| Crystal | Symmetry | Case | Theory | Remark | Result |
|---|---|---|---|---|---|
| amorphous In-Zn-O with In:Zn = 1:3 | - | H atom (of a hydroxyl; nearest O at 0.990 and 1.84 Å; its O has Zn at 2.02 Å (which has 4 O), Zn at 2.06 Å (4 O), In at 2.20 Å (5 O)) at interstitial H (charge +1; as a hydroxyl; nearest metals Zn at 2.4 Å, Zn at 2.4 Å, Zn at 2.6 Å, Zn at 2.6 Å and In at 2.6 Å) | LAK on r2SCAN geometries | such values missed their lab check, which had only other elements; a learned potential made the glass | ²H quadrupolar coupling constant (C_Q) 0.219 MHz; EFG asymmetry parameter η 0.06 |
| *Ta(CH₃)₂(NH₂)Cl₂ + *H → *Ta(CH₃)(NH₂)Cl₂ + *CH₄ step over N-terminated ε-phase TaN(10-11) | - | - | RPBE//rev-vdW-DF2 | this method puts whole depositions too far uphill; a bond is so stretched that an adsorbate may be little more than its pieces | energy change of the surface reaction, each species adsorbed on its own -0.29 eV |
| the reaction SiH4* → SiH3* + H* on Si-terminated MnP-type RhSi(011) (axes b < a < c) precovered with 4.4 PF3 per nm² | - | 1.58 nm² cell | optB88-vdW//rev-vdW-DF2 | the same calculation in rev-vdW-DF2 missed its lab check on clean surfaces' barriers; no saddle was found on the path; it binds differently on the clean surface | change in energy of the proposed path's highest point on going from the clean to the covered surface, both measured from the gas 0.05 eV |
| cubic rhodium aluminide | Pm-3m | iridium diffusion via vacancies, substitutional on the Rh site, paired with V_Rh | PBEsol on r2SCAN geometries | not checked against measurements | solute–vacancy binding enthalpy at 0 K (positive when the pair is bound) 0.08 eV |
| anatase TiO2 with 3 Ta for Ti and 1 Li for Ti in 16 formula units | - | lowest arrangement found, stress-free, space group Pmm2 | DFT (PBEsol) | not checked against measurements | min. optical phonon freq. at Γ (48 atoms/cell, no NAC) 41 cm^-1; frequency of the highest zone-center optical mode (48 atoms per cell, no LO/TO splitting) 980 cm^-1 |
| ordered Hf₀.₅Zr₀.₅O₂ | Pc | oxygen-site sulfur (S_O), polar o-phase, alternating Hf/Zr (001) layers, q = +2, 3-coordinate O site, defect point group C1 | HSE06 at r2SCAN's lattice | - | d(S–O) at the defect 1.674 Å |
| thermal-mode ALD of RuAl, step 1 RuH₂(PF₃)₄, step 2 Al(CH₃)₃, step 3 H₂, on the Al-terminated RuAl(100) growth surface | - | doses: 10 Pa for 2 s then 100 Pa for 10 s then 100 Pa for 10 s, with 5 s purges | a mean-field microkinetic model on optB88-vdW//rev-vdW-DF2 (worse than guessing on published processes) | this model missed its lab check; growth from the precursor alone may be false; no growth of RuAl, with solid RuP2 favoured; that may be false, as this functional puts deposition too far uphill | net Ru atom uptake per ALD cycle at 200 °C 0.021 atoms/nm² |
| a free-standing (001) film of 2 cation layers cut from polar orthorhombic (Pca21) HfO2 | - | polar axis c, with 1 × (OH⁻ added on the positive face and H⁺ added on the negative face) per 26 Å² cell | one-shot HSE06 on r2SCAN+rVV10 orbitals and geometries | not checked against measurements; it may have no barrier to the lower form; only metastable | E_surf (mean of both faces, relative to the crystal and free H2O at 0 K) 1.15 J/m2; E − E_ref (ref.: bulk monoclinic P21/c with isolated H₂O at 0 K) 1010.3 meV per cation |
| cubic Mo₃Al | Pm-3n | Cr₃Si-type, uniaxial tension along [110], other stress components relaxed | DFT (r2SCAN) | - | true stress at 1% tensile strain 3.02 GPa; true stress at 2.5% tensile strain 7.25 GPa; true stress at 5% tensile strain 13.5 GPa; true stress at 7.5% tensile strain 18.8 GPa; true stress at 10% tensile strain 23.1 GPa; true stress at 12.5% tensile strain 26.4 GPa |
| interstitial O in amorphous Ga-Zn oxide (Ga:Zn = 5:1) | - | Fermi level at the conduction band minimum, against ½O2 | HISS | a learned potential made the glass; not checked against measurements, and a related check on crystals missed | standard deviation of the formation energy over sites, charge state 0 0.29 eV; standard deviation of the formation energy over sites, charge state -2 0.41 eV |
| reaction Rh(hfac)(CO)2(g) + 3/8 Al(CH3)3(g) → Rh(s) + 3/8 Al(hfac)(CH3)2(g) + 1/2 Hhfac(g) + 3/8 CH2CF2(g) + 9/4 CO(g) | - | Hhfac: hexafluoroacetylacetone (enol), hfac: hexafluoroacetylacetonate | optB88-vdW//rev-vdW-DF2 | this method missed its lab check, putting depositions too far uphill | electronic energy of reaction 1.06 eV; Gibbs free energy change at 200 °C for gaseous reactants and products each at 1 bar -0.56 eV; Gibbs free energy change at 300 °C for gaseous reactants and products each at 1 bar -0.87 eV; Gibbs free energy change at 400 °C for gaseous reactants and products each at 1 bar -1.17 eV |
| reaction CH3OH* → CH3* + OH* on Ru(0001) precovered with 3.1 Me-amd per nm² | - | 1.59 nm² cell, Me-amd: N,N'-dimethylacetamidinate | rev-vdW-DF2 | the barrier may be too low, as DFT didn't follow the whole path | dTS(C-O), breaking bond 2.16 Å; absolute value of the transition-state imaginary frequency, frozen slab 328 cm^-1; net charge on the adsorbate at the saddle point (Bader partitioning) -0.45 e; ZPE correction to Ea,fwd -0.16 eV |
| bare β-Si3N4(0001) | - | Si atom (bonded to 3 H and N; one of 3 alike) of intact adsorbed trisilylamine, coverage 0.67 per nm² | r2SCAN on r2SCAN+rVV10 geometries | the surface is metastable, as it has a lower form; at best metastable, as a reacted form is lower | ground-state Bader charge of Si 2.74 e; atoms-in-molecules (AIM) charge on Si with the core vacancy present and its charge counted 2.07 e; adsorbate's uptake of Bader electrons in response to core ionisation (overstates the charge transfer) 0.35 |
| SiH(NMe2)3 adsorbed on bare TiN(111), ending in Ti | - | coverage 1.08 per nm², reacted: split into SiC6H18N3 (on Ti) and H (on Ti), 1 Si-H bond opened | r2SCAN+rVV10 | this method missed its lab check; the slab's magnetism is unchecked; the slab's magnetism is probably much exaggerated; other products may be lower | E_ads for reactive adsorption from the gas phase (negative if exothermic) -3.87 eV |
| H-terminated Ge(100)-(2×1) (one H per dimer atom) | - | Mo atom (in Cl2MoO2; bonded to 2 O and 2 Cl, and to Ge of the surface) of reacted MoO2Cl2 (inserted into a surface Ge-Ge bond), areal coverage of 0.78 per square nanometer | r2SCAN ΔSCF on r2SCAN+rVV10 geometries | not checked against measurements; other products may be lower; less sure, as electrons probably drifted into a level that the hole pulls down; less sure for a transition metal in a compound | Mo 3d5/2 CLS (reference: Mo bonded to 2 O and 2 Cl in MoO₂Cl₂ gas) -3.99 eV; final-state (relaxation) contribution to the Mo 3d5/2 binding-energy shift vs Mo bound to 2 O and 2 Cl in gaseous MoO₂Cl₂ -3.16 eV |
| SiO₂ (amorphous, free surface OH: 1.4 nm⁻²) | - | etch step (*O)SiF3 + H2O(g) → *OH + SiF3(OH)(g) (H2O breaking the last Si-O back bond; once the site has reacted with 2 HF), initial d(Si-F) = 1.56, 1.57, 1.58 Å and d(Si-O) = 1.59 Å at the reacting Si, 1.59 Å bond broken, cell area 1.45 nm² | r2SCAN+rVV10 | not checked against measurements; one patch of a glass that a learned potential made; one site of one small amorphous model; the surface is metastable, as it has a lower form | reactant adsorption energy (negative if bound) -0.63 eV; E_rxn (non-interacting products minus non-interacting reactants) 0.43 eV; reaction energy from separated reactants to adsorbed products -0.47 eV; desorption energy of the gas-phase product 0.90 eV |
| theta-alumina | C2/m | complex of aluminum-site magnesium and aluminum-site silicon (Mg_Al–Si_Al), charge -1, spin 1/2, on the Al site with 4 O at a mean 1.77 Å and the Al site with 6 O at a mean 1.93 Å, about C1 symmetry, nucleus: O with 1 Si at 1.77 Å and 3 Al at 1.96 to 2.03 Å, 1.77 Å from the atom with the most spin | hybrid DFT (HSE06) | this charge is never the stable one | smallest-magnitude principal value of the ¹⁷O hyperfine tensor -106 MHz; oxygen-17 hyperfine interaction tensor eigenvalue with the middle absolute value -107 MHz; ¹⁷O principal hyperfine coupling constant (largest in magnitude) -136 MHz; A_iso^core(¹⁷O) 5.91 MHz |
| (001)-(2×1) surface of Si, clean away from the reaction site | - | reaction SbH2* → SbH* + H* (decomposition of an adsorbed fragment; the group's H moves to a surface Si atom that is three or more bonds from its site, and its Sb atom bonds to a surface Si atom that is bonded to its site) at the two atoms of one dimer (Si-SbH2 and Si-H), surface supercell of 2.36 nm² | rev-vdW-DF2//r2SCAN+rVV10 | r2SCAN+rVV10 missed its lab check on barriers; a bare dimer is flat rather than buckled in some state; a spin crossing wasn't calculated; its electronic state is in doubt; the forward barrier counts from a state in which a bond has already changed | Ea from an intermediate 0.61 eV; Eb,rev from an intermediate state 0.57 eV |
| In-Ga-Zn oxide (amorphous, 3:1:2 metal atomic ratio) | - | O atom (of a hydroxyl; neighbours In at 2.21 Å (which has 5 O), In at 2.26 Å (6 O), In at 2.37 Å (6 O); H at 0.966 Å; 0.97 Å from the defect) at interstitial H (charge +1; as a hydroxyl; nearest metals Ga at 2.7 Å, In at 2.8 Å, In at 2.8 Å, In at 2.8 Å and Zn at 2.9 Å), broadening of 1 eV, energy axis shifted so the ZnO peak matches experiment | r2SCAN with half a core hole | not checked against measurements; a learned potential made the glass; includes a lasting rearrangement of the glass | X-ray absorption cross-section σ at O K-edge peak 1 of 3 1.12 Mb; oxygen K-edge photoabsorption cross section at peak 2 of 3 0.88 Mb; oxygen K-edge X-ray absorption cross section at peak 3 of 3 0.70 Mb |
| gas-phase proton-transfer reaction AlF₃ + HBr → AlBrF₂ + HF | - | - | ωB97X-D3(BJ) | - | length of the reacting Al–F bond in the first reactant 1.64 Å; first-reactant Mayer bond order for the Al–F bond that undergoes reaction 1.15; first reactant's Hirshfeld charge on aluminum 0.86 e; length of the reacting H–Br bond in the second reactant 1.42 Å; H–Br Mayer bond order in the second reactant (reacting bond) 0.99 |
| bare Cu₂O(111) surface | - | C atom (bonded to 2 H, C and S) of intact adsorbed EtSH, areal coverage of 0.81 per square nanometer | HSE06 ΔSCF on r2SCAN+rVV10 geometries | its lab check passed, but had no case like this; another termination may be more stable; the surface is metastable, as it has a lower form; less sure, as electrons probably drifted into a level that the hole pulls down | EB(C 1s) (adsorbate-free surface E_vac = 0, calibrated to one experimental line) 291.07 eV |
| amorphous In-Ga-O with In:Ga = 3:1 | - | O atom (of a hydroxyl; neighbours In at 2.23 Å (which has 6 O), In at 2.24 Å (5 O), In at 2.35 Å (6 O); H at 1.027 Å; 1.03 Å from the defect) at interstitial H (charge -1; as a hydroxyl; nearest metals In at 2.3 Å, In at 2.4 Å, In at 2.7 Å, In at 2.9 Å and In at 2.9 Å) | HSE06 ΔSCF on r2SCAN geometries | a learned potential made the glass; metals trap two of the electrons, and in HSE06 such forms are almost never as stable as charge +1; without the cell's charged background, about 0.2 eV higher per unit of positive charge | ΔEB(O 1s) with respect to the pristine-film O average 0.62 eV |
| hydrolysis of the Hf–O bond in the HfO₂ cluster model Hf(OH)₃-OHf(OH)₃ by H2O in aqueous solution | - | 1 extra explicit H2O, pure water, hydrolysis | r2SCAN-D4/SMD//B3LYP-D4 | this method missed its lab check; the metal has fewer neighbors than in many solids, so may react far more easily than its film; the metal may hold too few waters; ωB97M-V's barriers on metals are below measured ones; forms with a further bridge, which can be much lower, were left out | ΔG‡(25 °C, largest rise from reactants or any earlier minimum) 41.9 kJ mol⁻¹; log10 of the reaction rate per bond in 1/s from the Eyring equation for pure water at 25 °C 5.4 |
| •N≡Ga3 dangling bond with an added F, near the interface of Si₃N₄ on polar-face GaN | - | 1.0 Å into the GaN from its (000-1) nitrogen-face interface with Si₃N₄ (interface 2) | TASK | one site in one model; a lower structure may be missing; the passivant doesn't stay bonded at the defect; the defect moves or rebonds away from this site; a nearby site is lower; a lower state of another sort isn't counted; its depth differs with its charge; the same calculation in HSE06 missed its lab check | 0/-1 CTL relative to the GaN VBM 0.43 eV |
| ferroelectric LiTaO3 | R3c | interstitial As | DFT (r2SCAN) | the guest may have taken a host atom's site | Bader charge on As for defect charge state q = +5 2.86 e |
| H at an interstitial site in amorphous In-Ti oxide (In:Ti = 5:1 at. ratio) | - | 155-atom supercell, sample 4 | hybrid DFT (HSE06) | a learned potential made the glass; the activation energy is too high, to judge by measurements on In-Ga-Zn oxides | effective long-range hopping barrier with the deepest site as energy zero, charge +1 1.10 eV |
| β-Ga2O3 (C2/m) with Se on 1.11% of the O sites (6.3×10²⁰ cm⁻³) | - | periodic array of neutral dopants, site beside 3 Ga (1 of them tetrahedral), at the undoped r2SCAN lattice, site symmetry m | DFT (r2SCAN) | not checked against measurements | mean nearest-neighbour distance of selenium 2.325 Å; smallest first-neighbour distance around selenium 2.274 Å; largest first-shell Se–neighbor separation 2.350 Å; magnitude of the Se off-centring from the lattice site 0.48 Å; average bond length of the replaced host atom before doping 1.909 Å |
| clean Mo(110) | - | F atom (bonded to C) of intact adsorbed CF3, areal coverage of 0.89 per square nanometer | PBEsol ΔSCF on r2SCAN+rVV10 geometries | its lab check passed, but had no case like this | F 1s BE (vs. EF, one-point calibration to experiment) 686.98 eV |
| aqueous-phase scission of the silicon–oxygen bond in Si(OH)F₂-OSiH₃ (a molecular model for SiO₂) by H₃PO₄ | - | associative pathway, 6 additional explicit waters, etchant concentration 1 mol/L | ωB97M-V/SMD//B3LYP-D4 | this method missed its lab check | E_elec(PC) rel. to isolated reactants -35.6 kJ mol⁻¹ |
| GaN(10-10) slab with each top Ga terminated by a single OH and each top N by a single H | - | C atom (in C3H9Si; bonded to 3 H and Si; one of 3 alike) of reacted SiMe3Cl (split into C3H10OSi (with OH from the slab, with no bond to the surface) and Cl (on Ga)), areal coverage of 1.01 per square nanometer | r2SCAN ΔSCF on r2SCAN+rVV10 geometries | not checked against measurements; other products may be lower | C 1s core-level shift with respect to C bound to 3 H and Si in gaseous trimethylchlorosilane -1.37 eV; initial-state part of the C 1s shift relative to C bonded to 3 H and Si in gaseous SiMe3Cl -0.44 eV; screening contribution to the C 1s binding-energy shift relative to C bonded to 3 H and Si in chlorotrimethylsilane vapour -0.93 eV |
| beta-gallium oxide | - | complex of gallium-site beryllium and oxygen-site sulfur (Be_Ga–S_O), charge +3, on the O site with 4 Ga at 1.87 to 2.07 Å and the Ga site with 6 O at 1.94 to 2.07 Å, atom: O with 1 S at 1.59 Å and 1 Ga at 1.92 Å, 1.6 Å from the defect | DFT (r2SCAN) | - | ground-state Bader charge of O -1.28 e; Bader charge difference Δq of O (defective minus pristine crystal) 0.02 e |
| an uncharged 180° domain wall in an SnS-type monolayer of Ge2STe (Ge and S above, Ge and Te below) | - | started between two rows, two walls per 6 cells | r2SCAN+rVV10 | not checked against measurements; the wall may be at a saddle, and functionals differ widely | domain-wall energy per unit length (negative when stripes are favoured) 121.96 meV/Å; ratio of the peak polar displacement between domain walls to that of the monodomain layer 0.97 |